Relaxed structures from a DFT study of an N vacancy near the interface of SiO2 on the polar faces of Al0.25Ga0.75N

They can include metastable forms and reference structures, such as a clean host or a free molecule. Learned potentials proposed many of the starting structures, and made any amorphous part.

A periodic cell (Al40Ga118H12N149O146Si66, net moment 1 μB), relaxed in HSE06:
531
Lattice="11.0371 11.4701 0 -11.9201 11.4701 0 0.8757 -0.6175 24.9292" pbc="T T T"
N 2.28 8.842 0.425
N -2.988 7.181 0.492
N -9.182 8.842 0.46
N -3.432 18.652 0.5
N -6.861 11.066 0.603
N 4.624 11.086 0.57
N -2.077 4.16 0.694
N 3.296 5.723 0.733
N 0.157 6.448 0.711
N -6.06 7.935 0.699
N 5.414 7.944 0.693
N -2.524 15.632 0.701
N 2.848 17.193 0.731
N -0.287 17.921 0.723
N -0.735 9.566 0.843
N -5.688 16.373 0.765
N 5.794 16.366 0.753
N -1.11 1.133 0.95
N 1.036 3.397 0.869
N -3.702 10.324 0.855
N 7.781 10.322 0.858
N -10.04 11.887 0.885
N 1.432 11.889 0.861
N -1.557 12.609 0.937
N -4.703 13.38 0.882
N 6.781 13.379 0.876
N 3.687 14.176 0.948
N 0.586 14.869 0.857
N -1.17 21.038 0.866
N -7.793 14.17 0.97
Ga -1.19 7.715 1.237
Ga -7.389 9.302 1.227
Ga 4.067 9.327 1.162
Ga -1.633 19.186 1.247
Ga -0.326 4.702 1.347
Ga -3.453 5.41 1.254
Ga 1.916 7.036 1.266
Ga -4.262 8.513 1.313
Ga 7.211 8.517 1.306
Al -10.429 10.068 1.294
Al 1.039 10.072 1.271
Ga -8.177 12.322 1.329
Ga 3.295 12.331 1.299
Ga -3.896 16.882 1.264
Ga 1.475 18.508 1.278
Ga -2.468 2.397 1.416
Ga 2.787 3.983 1.447
Al 5.015 6.188 1.386
Al -2 10.859 1.44
Ga -5.133 11.558 1.361
Ga 6.349 11.559 1.351
Ga -2.915 13.867 1.417
Ga 2.34 15.449 1.431
Ga -0.771 16.172 1.35
Al 4.574 17.645 1.383
Al 0.59 1.658 1.473
Al 9.48 10.857 1.458
Al 0.144 13.129 1.458
Ga -6.018 14.646 1.513
Ga 5.462 14.643 1.505
N 4.055 9.279 3.147
N -3.444 5.451 3.243
N 1.973 7.016 3.249
N -1.206 7.722 3.214
N -7.376 9.23 3.228
N 1.083 9.994 3.186
N -1.662 19.194 3.227
N 0.655 21.456 3.211
N 0.625 1.649 3.336
N -0.308 4.694 3.291
N 5.011 6.263 3.305
N -4.321 8.486 3.26
N 7.135 8.489 3.272
N -2.042 10.799 3.311
N 9.428 10.791 3.332
N -5.151 11.563 3.309
N 6.335 11.561 3.301
N -8.195 12.331 3.299
N 3.273 12.346 3.269
N 0.178 13.122 3.32
N -0.756 16.166 3.293
N -3.889 16.928 3.252
N 4.562 17.691 3.283
N 1.523 18.489 3.263
N 2.816 4.017 3.381
N -2.952 13.882 3.358
N 8.532 13.879 3.357
N -6.015 14.688 3.421
N 5.466 14.678 3.415
N 2.36 15.477 3.362
Al 5.36 8.074 3.784
Ga -2.086 4.214 3.927
Al 3.272 5.772 3.935
Ga 0.167 6.486 3.876
Ga -2.966 7.223 3.894
Al -6.057 7.99 3.868
Al 2.36 8.769 3.855
Ga -0.705 9.506 3.858
Ga -3.824 10.276 3.917
Ga 7.641 10.268 3.938
Ga -6.908 11.023 3.925
Ga 4.563 11.05 3.896
Ga -9.972 11.801 3.884
Ga 1.503 11.805 3.866
Ga -1.601 12.597 3.928
Ga 9.878 12.595 3.935
Ga 3.674 14.135 3.944
Ga 0.585 14.912 3.946
Ga -2.532 15.685 3.933
Al 5.878 16.448 3.921
Al -5.6 16.457 3.937
Al 2.817 17.226 3.911
Ga -0.284 17.955 3.88
Ga -3.422 18.695 3.908
Al 1.939 20.232 3.889
Ga -1.144 20.972 3.869
Ga 1.035 3.445 3.955
Ga -4.715 13.349 3.975
Ga 6.768 13.346 3.968
Ga -7.797 14.132 3.959
N 3.301 5.79 5.835
N 0.2 6.446 5.849
N -2.949 7.242 5.846
N -6.062 8.024 5.779
N 2.369 8.725 5.77
N -0.704 9.512 5.805
N 4.604 11.08 5.848
N -9.983 11.807 5.828
N 1.495 11.812 5.811
N -5.571 16.401 5.821
N 5.888 16.44 5.815
N 2.791 17.231 5.813
N 1.96 20.209 5.814
N -1.149 20.977 5.815
N 1.012 3.449 5.884
N -2.03 4.212 5.873
N 7.581 10.213 5.906
N -3.855 10.302 5.873
N -6.882 11.005 5.889
N -1.601 12.581 5.862
N 9.871 12.566 5.869
N -4.724 13.295 5.907
N 6.762 13.3 5.902
N -7.803 14.116 5.895
N 3.671 14.132 5.882
N 0.555 14.915 5.876
N -2.474 15.684 5.878
N -0.259 17.922 5.853
N -3.421 18.73 5.864
Ga 4.239 9.194 6.304
Al 1.95 6.978 6.42
Al -7.335 9.25 6.449
Ga 1.062 10.032 6.44
Ga -2.046 10.777 6.442
Ga 9.416 10.759 6.449
Al 1.485 18.453 6.422
Ga 0.618 1.621 6.47
Ga 2.808 3.978 6.461
Al -0.286 4.695 6.452
Ga -3.394 5.46 6.513
Ga -1.165 7.74 6.451
Ga -4.3 8.501 6.493
Al -5.152 11.547 6.484
Al 6.326 11.546 6.477
Ga -8.223 12.308 6.482
Ga 3.25 12.323 6.47
Ga 0.175 13.091 6.463
Ga -2.937 13.864 6.456
Ga 8.545 13.866 6.455
Ga -6.019 14.639 6.497
Ga 5.459 14.65 6.481
Ga 2.339 15.434 6.452
Al -0.734 16.163 6.454
Ga -3.84 16.925 6.525
Ga 4.573 17.714 6.498
Ga -1.618 19.21 6.461
Ga 0.612 21.501 6.456
Ga 5.137 6.296 6.562
Al 7.196 8.441 6.551
N -0.291 4.662 8.335
N 1.941 6.95 8.322
N 4.213 9.202 8.337
N -0.732 16.13 8.337
N 1.491 18.426 8.325
N 0.65 1.572 8.412
N 2.815 3.911 8.394
N -1.196 7.764 8.397
N 7.146 8.471 8.439
N -7.298 9.224 8.362
N 1.079 10.084 8.404
N -2.034 10.759 8.378
N 9.439 10.759 8.382
N -5.156 11.566 8.379
N 6.326 11.571 8.371
N -8.246 12.347 8.436
N 3.235 12.347 8.425
N 0.212 13.041 8.406
N -2.938 13.846 8.375
N 8.539 13.85 8.373
N 5.428 14.692 8.435
N 2.372 15.384 8.387
N -1.642 19.232 8.406
N 0.624 21.557 8.419
N -3.44 5.438 8.464
N -4.341 8.473 8.457
N -6.048 14.681 8.451
N -3.88 16.9 8.478
N 4.623 17.71 8.491
N 5.07 6.21 8.567
Ga 0.126 6.459 8.928
Ga 2.407 8.753 8.88
Al -7.799 14.139 8.944
Al 3.68 14.14 8.929
Ga -0.32 17.925 8.935
Ga 1.943 20.226 8.911
Ga 1.036 3.384 9.03
Ga -2.058 4.161 9.012
Ga 3.282 5.67 9.042
Ga -3.814 10.273 8.995
Ga 7.659 10.275 8.994
Ga -6.913 11.033 9.021
Ga 4.568 11.021 8.991
Al -9.965 11.833 9.04
Al 1.518 11.83 9.027
Ga -1.606 12.563 8.963
Ga 9.869 12.566 8.965
Ga -4.707 13.366 9.023
Ga 6.769 13.373 9.013
Ga 0.596 14.852 9.03
Ga -2.497 15.624 9.018
Ga 2.84 17.148 9.025
Ga -2.959 7.233 9.097
Al -6.052 8.001 9.145
Al 5.439 7.984 9.149
Ga -0.692 9.528 9.059
Al 5.883 16.415 9.13
Ga -3.4 18.693 9.108
Ga -1.143 21 9.072
Al -5.589 16.395 9.164
N 2.373 8.683 10.822
N -7.83 14.186 10.782
N 3.65 14.185 10.767
N 1.92 20.151 10.848
N -2.042 4.098 10.922
N 0.16 6.483 10.851
N -3.779 10.281 10.912
N 7.696 10.28 10.909
N -1.616 12.576 10.866
N 9.859 12.577 10.867
N -2.48 15.565 10.929
N -0.283 17.949 10.858
N 0.993 3.301 10.975
N 3.2 5.712 11.03
N -2.94 7.234 11.036
N -6.945 11.013 11.009
N 4.534 11.008 10.989
N -9.931 11.848 10.99
N 1.549 11.845 10.978
N -4.66 13.371 10.97
N 6.816 13.375 10.961
N 0.556 14.769 10.975
N 2.766 17.185 11.008
N -3.383 18.701 11.044
N -6.132 8.071 11.136
N 5.353 8.069 11.141
N -0.645 9.569 11.059
N -5.596 16.382 11.119
N 5.876 16.393 11.091
N -1.094 21.04 11.069
Al 1.88 6.951 11.157
Al 1.438 18.414 11.165
Al 0.547 1.532 11.545
Ga -0.277 4.668 11.512
Ga 1.182 10.035 11.535
Ga -2.039 10.822 11.528
Ga 9.432 10.824 11.532
Ga -5.122 11.571 11.513
Ga 6.352 11.573 11.503
Ga -8.122 12.455 11.477
Ga 3.358 12.451 11.451
Al 0.11 12.998 11.542
Al -2.893 13.826 11.543
Al 8.583 13.832 11.539
Ga -0.716 16.132 11.519
Al 3.949 9.321 11.642
Ga -10.305 10.041 11.552
Ga -6.094 14.535 11.588
Ga 5.383 14.542 11.571
Ga 2.312 15.351 11.64
Ga 2.747 3.88 11.653
Ga -3.314 5.399 11.655
Ga -1.142 7.73 11.725
Ga -4.255 8.533 11.675
Ga 7.222 8.533 11.681
Al -7.534 9.325 11.653
Ga -3.752 16.864 11.669
Ga -1.585 19.198 11.733
Ga 4.977 6.205 11.798
Ga 4.535 17.68 11.791
O -6.832 13.461 13.041
O 4.652 13.473 13.029
O -8.773 9.713 13.109
O 2.7 9.695 13.095
O 0.233 0.94 13.159
H 2.791 3.747 13.175
O -0.098 5.146 13.247
H -0.936 7.846 13.244
O -0.202 12.404 13.156
O -2.597 13.595 13.233
O 8.875 13.601 13.23
H 2.368 15.245 13.163
O -4.982 11.388 13.281
O 6.489 11.382 13.271
O -0.529 16.612 13.253
H -1.376 19.316 13.252
O -2.783 5.251 13.372
O -3.947 8.911 13.442
O 7.538 8.912 13.445
O -3.213 16.724 13.381
O 4.981 6.056 13.628
O 4.538 17.53 13.619
O -2.392 11.033 13.714
O 9.079 11.041 13.713
Si -1.615 12.541 13.938
Si 9.857 12.549 13.938
Si -3.975 10.402 14.027
Si 7.498 10.405 14.024
Si -1.395 5.235 14.181
Si -1.825 16.702 14.189
Si -6.703 13.741 14.649
Si 4.776 13.748 14.639
O 3.283 7.691 14.678
Si -8.465 9.273 14.692
Si 3.007 9.269 14.684
O 2.838 19.163 14.67
O -5.533 14.884 14.79
O 5.944 14.891 14.785
O -7.088 10.05 14.94
O 4.378 10.059 14.925
Si 4.149 6.348 14.973
Si 3.704 17.821 14.966
O 3.301 14.177 15.148
O -1.304 3.999 15.213
O 3.011 5.213 15.237
O -1.388 6.545 15.169
O -8.177 14.172 15.157
O -1.743 15.462 15.215
O 2.565 16.686 15.225
O -1.817 18.009 15.18
O -0.844 1.455 15.47
O -4.547 10.47 15.55
O 6.921 10.472 15.545
O -1.278 12.917 15.471
O -6.289 12.485 15.562
O 5.187 12.49 15.551
O 1.166 3.222 15.68
O 0.727 14.689 15.678
Si 2.698 3.737 15.821
O -9.599 9.55 15.815
O 1.868 9.546 15.801
Si 2.256 15.211 15.814
O -3.722 5.58 15.9
Si -6.087 10.917 15.861
Si 5.38 10.922 15.85
O -4.157 17.045 15.905
Si -0.4 2.944 15.997
Si -0.838 14.407 15.999
Si -4.787 15.533 16.081
Si 6.688 15.537 16.078
O -6.423 6.553 16.333
O 5.059 6.552 16.34
Si -2.529 6.658 16.289
Si -2.964 18.124 16.293
O 8.645 8.25 16.527
O -2.841 8.252 16.528
O -0.568 9.65 16.652
O -3.767 14.469 16.742
O 7.709 14.474 16.737
O -1 21.118 16.653
Si 0.963 9.39 17.152
O -5.974 15.722 17.171
O 5.501 15.725 17.168
Si 0.528 20.863 17.162
O 4.911 10.58 17.35
O 2.976 3.784 17.39
Si -2.012 9.382 17.358
Si 9.473 9.38 17.355
O -6.55 10.578 17.363
O 2.533 15.267 17.382
O -0.843 3.044 17.564
O -2.88 10.726 17.643
O 8.608 10.727 17.633
O -1.281 14.506 17.565
Si 5.599 5.747 17.675
O -2.008 6.168 17.742
Si 5.155 17.222 17.67
O -2.447 17.639 17.749
O 1.074 7.936 17.908
O 0.641 19.411 17.92
Si -2.395 2.957 18.071
Si -2.833 14.423 18.075
O -10.045 10.54 18.231
O 1.434 10.536 18.219
O -4.554 6.267 18.497
O 6.927 6.263 18.503
Si 3.13 4.605 18.748
O 4.393 5.624 18.732
Si 2.688 16.081 18.743
O 3.949 17.102 18.727
Si -3.042 5.767 18.922
O -1.604 8.903 18.853
Si -6.533 11.016 18.917
Si 4.942 11.015 18.904
O -3.025 13.047 18.875
O 8.451 13.049 18.867
Si -3.481 17.234 18.927
O -2.042 20.375 18.853
O 1.829 5.54 18.968
Si -3.442 11.502 18.973
Si 8.037 11.502 18.96
O 1.386 17.013 18.974
O -2.882 4.155 19.062
O -7.427 12.36 19.118
O 4.054 12.36 19.111
O -3.318 15.623 19.065
O -5.012 11.407 19.206
O 6.466 11.401 19.181
Si 1.382 7.064 19.267
Si 0.946 18.537 19.279
Si 1.248 11.093 19.742
O 3.386 3.426 19.809
O -7.024 9.732 19.798
O 4.456 9.729 19.786
Si -10.232 11.092 19.757
O 2.947 14.898 19.798
O 2.108 1.167 19.97
O 2.611 7.808 20.001
O 1.665 12.64 19.951
O 2.176 19.275 20.017
Si -8.332 13.32 20.078
Si 3.145 13.322 20.066
Si -1.516 9.834 20.184
Si 9.958 9.836 20.184
O -0.281 10.862 20.169
O 11.195 10.862 20.179
O -2.565 6.486 20.282
O 0.102 6.886 20.267
O -2.807 10.78 20.278
O 8.667 10.783 20.268
O -3.004 17.952 20.288
O -0.336 18.365 20.278
Si -8.205 9.103 20.719
Si 3.271 9.103 20.704
O -9.336 10.252 20.802
O 2.147 10.258 20.788
Si -1.289 7.121 21.052
Si -1.731 18.594 21.057
O -1.424 8.713 21.322
O -1.879 20.185 21.324
O -7.575 13.364 21.501
O 3.896 13.366 21.491
O -6.134 11.224 22.111
O 5.354 11.231 22.09
O -7.842 8.663 22.246
O 3.628 8.658 22.232
O -1.387 6.463 22.562
Si -6.676 12.64 22.605
Si 4.799 12.641 22.591
O -1.824 17.937 22.568
O 5.355 4.202 23.24
O 1.543 7.316 23.239
O -5.332 8.643 23.181
O 6.141 8.647 23.177
O 4.912 15.681 23.239
O -0.002 4.287 23.295
O -0.445 15.765 23.306
O 1.118 18.791 23.267
O -1.266 1.921 23.398
O -2.698 4.101 23.396
O 2.761 4.713 23.363
O -4.08 6.263 23.408
O 7.399 6.264 23.405
O -5.484 13.422 23.383
O -1.72 13.403 23.395
O 5.986 13.423 23.372
O -3.141 15.589 23.409
O 2.316 16.184 23.359
O 1.55 0.881 23.532
Si 2.682 8.387 23.539
Ga -5.461 10.38 23.543
Ga 6.034 10.392 23.52
O 1.098 12.357 23.512
O 4.684 6.616 23.552
O -2.745 8.337 23.576
O 8.731 8.332 23.584
O 10.348 10.345 23.649
O -1.148 10.357 23.638
O -3.719 10.913 23.593
O 7.78 10.91 23.582
O 4.236 18.093 23.559
Si 2.263 19.856 23.564
Ga 1.193 5.576 23.685
Si -2.524 6.752 23.681
O -9.458 9.872 23.691
O 2 9.874 23.664
O -7.794 12.142 23.748
O 3.679 12.132 23.727
Ga -4.903 15.195 23.738
Ga 6.575 15.196 23.73
Ga 0.754 17.051 23.697
Si -2.965 18.216 23.685
Si -1.268 3.465 23.807
Si 6.152 7.243 23.845
Si -1.712 14.944 23.814
Ga -0.195 0.591 23.897
Si 4.211 5.085 23.86
Si -5.328 7.241 23.853
Ga -0.647 12.071 23.886
Si 3.765 16.559 23.86
Si -2.617 9.86 24.016
Si 8.874 9.855 24.018
Si 2.27 11.423 24.033
Si -9.197 11.422 24.057
H 1.945 2.758 24.775
H 0.078 9.046 24.754
H -3.865 12.731 24.788
H 7.624 12.733 24.782
H 1.489 14.235 24.763
H -0.351 20.523 24.777
H -6.83 13.588 24.886
H 4.661 13.604 24.866
